r2SCAN+rVV10//rev-vdW-DF2 gives the reaction MoH2Cp2* → MoH2(cyclo[CCHCHCHCH])(Cp)* + H* on Si-terminated tetragonal MoSi2(112) precovered with 15.7 Si per nm² (1.65 nm² cell) (remark: the same calculation in rev-vdW-DF2 missed its lab check on clean surfaces' barriers; the surface itself rearranges; the layer rearranges into a lower form than its reference; an adsorbed state may be short-lived; the barrier may be far too high, as the path may not begin at the reactant's lowest pose; the search may have missed a lower arrangement of the layer; the layer is metastable) an activation energy (E_a) relative to the adsorbed reactant state of 2.31 eV.
ωB97M-V//ωB97X-D3(BJ) predicts that the gas-phase abstraction TiF4 + H → TiF3 + HF has a quantum tunnelling correction factor at 100 °C from the Eckart model for the highest transition state of 1.8, a quantum tunnelling correction factor at 200 °C from the Eckart model for the highest transition state of 1.4, a quantum tunnelling correction factor at 300 °C from the Eckart model for the highest transition state of 1.3 and a quantum tunnelling correction factor at 400 °C from the Eckart model for the highest transition state of 1.2.
DFT (PBEsol) gives half-Heusler MgAuSn (r2SCAN structure) a ballistic conductance per unit area across the (001) plane of 0.614 ×10¹⁵ S/m², a ballistic conductance per unit area across the (110) plane of 0.608 ×10¹⁵ S/m² and a ballistic conductance per unit area across the (111) plane of 0.631 ×10¹⁵ S/m².
CCSD(T)//PBE0-D3(BJ) gives the gas-phase reaction TeCl(NH2) → TeCl + NH2 (remark: not checked against measurements; spin-orbit coupling is treated only roughly) a bond dissociation enthalpy at 298 K of 231.5 kJ/mol.
transition-state theory on rev-vdW-DF2//r2SCAN+rVV10 predicts that dicarbonyl(methylcyclopentadienyl)(nitrosyl)molybdenum adsorbed on a full inhibitor layer of butanethiol (bound by BuSH → C4H9S* + ½ H2; 5.6 per nm²), less one molecule per cell, on bare (100) face of TiN (1.78 nm² cell, gas at 10 Pa) (remark: not checked against measurements; the reference layer relaxed to a lower form; with estimated vibrations) has a log₁₀ of the equilibrium fractional surface coverage of the undissociated molecule at 250 °C, reactions excluded of -10.2.
HSE06 on r2SCAN+rVV10 geometries predicts that wurtzite AlN, 180° domain wall, (21-30) wall plane (an IDB* with a kink every 2½ cells, whose step moves those kinks, at +1% biaxial strain across the polar axis) (remark: not checked against measurements; small changes of the gap are unreliable) has a calculated electronic band gap (of a single domain, on the supercell's k-mesh) of 5.41 eV, a calculated electronic band gap (with the walls, on the supercell's k-mesh) of 5.30 eV, a valence band edge relative to the single-domain value of 0.09 eV and a ΔE_c relative to a single domain of -0.02 eV.
r2SCAN on HSE06 geometries gives substitutional cadmium (Cd_{Si}) in diamond cubic silicon (Fd-3m) (charge +1, spin 3/2, about Td symmetry) a combined contribution of all cadmium atoms to the net spin magnetisation of 0.31 electrons and a combined contribution of all silicon atoms to the net spin magnetisation of 2.69 electrons.
HSE06 ΔSCF on r2SCAN+rVV10 geometries predicts that an N atom (in C6H18HfN3; bonded to 2 C and Hf; accepting an H bond from O; one of 3 alike) of the adsorbed product of the step O-H* + Hf(NMe2)4 → O-Hf(NMe2)3* + HNMe2 on GaAs(110), with one OH on each top Ga and one H on each top As (coverage 0.74 per nm²) (remark: not checked against measurements; the surface is metastable, as it has a lower form; the product may have lower forms) has a N 1s binding energy shift relative to N bonded to 2 C and one Hf in gas-phase TDMAH of -0.57 eV.
ωB97M-V//ωB97X-D3(BJ) gives the gas-phase dissociative electron attachment e⁻ + i-C3F7OCH3 → CH3OCFCF3⁻ + CF3 (parent molecule: heptafluoroisopropyl methyl ether) (remark: not checked against measurements) a 0 K thermochemical threshold energy of 2.30 eV.
transition-state theory on r2SCAN+rVV10 gives the reaction [C4H11O3P]* + Ru(tmm)(CO)3 → [C4H11O3P]Ru(tmm)(CO)2* + CO (Ru(tmm)(CO)3 = tricarbonyl(trimethylenemethane)ruthenium) at a full inhibitor layer of butylphosphonic acid (bound by BuPO3H2 + OH* → PC4H10O3* + H2O; 3.4 per nm²) on a-TiO2 slab with 4.1 surface OH per nm² (1.46 nm² cell, gas at 10 Pa) (remark: not checked against measurements; an unconfirmed saddle; one patch of a glass that a learned potential made; with estimated vibrations) an Arrhenius parameter E_a for the rate constant from the adsorbed state at 250 °C of 1.74 eV, a base-10 logarithm of the Arrhenius A factor for reaction from the adsorbed precursor state in s⁻¹ at 250 °C of 12.7, a log10(k/s⁻¹) from the adsorbed state at 250 °C of -4.1, a log10(k_−1/s⁻¹) for the reverse step at 250 °C of 9.7 and a log10 of the reaction probability at 250 °C of -15.7.
optB88-vdW//rev-vdW-DF2 gives Al(N(CH3)2)(C2H5)(ad) dissociation to Al(C2H5)(ad) + N(CH3)2(ad) over Al3Ta(110) (Al termination) (remark: this method puts whole depositions too far uphill) an energy of reaction with all species adsorbed separately of 0.54 eV.
PBE0-D3(BJ) on r2SCAN+rVV10 geometries gives the reaction Nb-O + H2O → Nb-OH + H-O of one molecule with one Nb-O bond in Nb2O5 with an amorphous structure (at one 2.05 Å bond picked as typical, with the attacked Nb bonded to 7 O, and the leaving O to 2 Nb at an angle of 110° to the bond) (remark: barely checked against measurements; a learned potential made the glass; other bonds change too; probably about 0.2 eV too low, to judge by coupled cluster on molecules; the search is unsure in glasses with a metal; includes the molecule's move from another atom, where it may react more easily; the attacked bond doesn't fully break) a barrier height from the molecule's lowest-energy configuration adjacent to the bond of 1.55 eV.
r2SCAN+rVV10 gives the reaction GaCl3(g) → GaCl2* + Cl* (dissociative adsorption; GaCl2 goes to the N rest atom and Cl to the Ga adatom) at an adatom and the nearest rest atom (bare Ga and bare N) on clean GaN(000-1)-2×2 with Ga adatoms (1.05 nm² cell) a new Ga-N bond length in the product of 1.95 angstrom and a new Cl-Ga bond length in the product of 2.13 angstrom.
PBE0-D3(BJ)//ωB97X-D3(BJ) gives the gas-phase dissociative electron attachment e⁻ + ZnH(OtBu) → Zn(OtBu)⁻ + H (remark: not checked against measurements) a 0 K thermochemical threshold energy of 1.69 eV.
PBE0-D3(BJ)/SMD//B3LYP-D4 with no outer waters and a literature proton hydration energy gives the aqueous half-reaction [Au(OH)(H2O)3]²⁺ + 2 e⁻ ⇌ [Au(OH)(H2O)] + 2 H2O (remark: the same calculation in ωB97M-V/SMD missed its lab check; the method's mean absolute error on like measurements is 0.38 V) a standard half-cell reduction potential versus SHE of 1.64 V.
r2SCAN-D4/SMD//B3LYP-D4 predicts that Ge–Ge bond rupture on H₂O attack in aqueous medium (germanium represented by the cluster GeH(GeH3)(OH)–GeH3) (3 further explicit waters, in pure water, direct path with no adduct) (remark: this method missed its lab check) has a Gibbs free energy of association of the separated reactants into the reactant complex at 25 °C of 9.2 kJ/mol, a TS1 Gibbs energy minus the sum of the isolated reactant Gibbs energies (Ge-O formation, Ge-Ge scission, T = 25 °C) of 136.6 kJ/mol, a relative free energy of the post-cleavage intermediate carrying a new group on its center (25 °C, sum of isolated reactants set to zero) of 119.4 kJ/mol and a Gibbs free energy change from the separated reactants to the product complex at 25 °C of 14.2 kJ/mol.
r2SCAN on r2SCAN+rVV10 geometries predicts that a surface Si atom (bonded to 2 O and C, and to O of the adsorbate; 1.5 Å below the adsorbate-free surface's top heavy atom) beside adsorbed atomic O on a-SiO2 (4.1 Si-CH3/nm²) (coverage 0.69 per nm²) (remark: one small patch, and a learned potential made the glass; at best metastable, as a reacted form is lower; a bond of the surface opens) has a Bader charge on Si in the ground state of 3.10 e and a final-state partial charge on Si from Bader analysis, including the charge of the core hole of 2.96 e.
r2SCAN+rVV10 predicts that a Si dangling bond with three Si back-bonds in the near-interface region of Si(001) covered by Al2O3 (0.9 Å into the Si from interface 1, the upper (001) face of Si against Al2O3, total charge 0, reaction: Si-H + H′2 → Si-H′ + HH′) (remark: one path at one site in one model; more than one step, with one saddle converged; the same calculation in HSE06 missed its lab check) has an energy at the top of the reaction barrier, taking the isolated uncharged passivated site plus H2 in vacuum as zero of 1.81 eV.
r2SCAN+rVV10 predicts that the reaction Si-O + H2 → Si-H + H-O of one molecule with one Si-O bond in amorphous silicon oxycarbide with 9% C and no H (modelled as Si42C10O64) (at one 1.68 Å bond picked for a low product, with the attacked Si bonded to 3 O and 1 C, and the leaving O to 2 Si at an angle of 125° to the bond, with the molecule beside it, before it reacts) (remark: the glass is a bond-switching model) has a Bader atomic charge Q of the attacked silicon centre of 3.14 e, an AIM charge on the departing oxygen atom of -1.62 e, a Bader charge of the molecule's attacking hydrogen of 0.00 e and a partial charge (Bader) on the transferred H of 0.00 e.
LAK on r2SCAN geometries predicts that an O atom (bonded to 3 In at 2.01 to 2.14 Å) in amorphous InGaZnO_x (In/Ga/Zn molar ratio 4/1/1) (defect-free, quenched sample 3) (remark: such values missed their lab check; a learned potential made the glass) has a ¹⁷O quadrupole coupling constant (C_Q) of 5.00 MHz.
DFT (r2SCAN) gives an In atom (bonded to 5 O; 2.61 Å from the defect) at interstitial H (charge -1; as H on metal; nearest metals In at 1.9 Å, Ga at 2.4 Å, In at 2.6 Å, Ga at 2.9 Å and In at 3.0 Å) in a-InGaO (In:Ga = 2:1) (remark: such values missed their lab check, which had only other elements; a learned potential made the glass; usually not the lowest form at this charge) a ¹¹⁵In NMR quadrupolar coupling parameter C_Q of 178 MHz and a quadrupole asymmetry parameter η of 0.56.
ωB97M-V//ωB97X-D3(BJ) gives the gas-phase dissociation HfEtCl2 → HfCl2 + C2H5 (remark: not checked against measurements) a bond strength (BDE, 0 K) of 2.78 eV.
r2SCAN ΔSCF on r2SCAN+rVV10 geometries predicts that a surface O atom (bonded to 3 Al, and to Hf of the adsorbate; level with the adsorbate-free surface's top heavy atom; one of 3 alike) beside intact adsorbed Hf(NEtMe)4 on pristine (0001) facet of α-phase Al2O3 (coverage 0.73 per nm²) (remark: its lab check passed, but had no case like this) has a binding energy E_b of the oxygen 1s level with respect to the vacuum level of the surface without adsorbates (calibrated to one measured line) of 535.70 eV, a ΔBE(O 1s) vs. the substrate peak of 0.36 eV, an O 1s XPS shift due to initial-state effects, measured from the substrate's own peak of 0.44 eV and a final-state component of the O 1s CLS (referenced to the substrate line) of -0.08 eV.
HSE06 + Boltzmann transport with a constant mean free path gives Ca4In2N (I41/amd) (r2SCAN structure) (remark: the same calculation in r2SCAN missed its lab check; so anisotropic that a polycrystal's value can lie far from the mean) an apparent charge-carrier density from the modulus of the mean Hall constant at 295 K of 0.500 ×10²² cm⁻³ and a Hall mobility per nanometre of carrier mean free path (T = 295 K) of 3.21 cm² V⁻¹ s⁻¹.